Simulation summary

1. Au2 Mg2 Sc1 (Pmmn): r2SCAN average net Bader charge per Sc atom 1.62 e, average net Bader charge per Mg atom 1.50 e, average net Bader charge per Au atom -2.31 e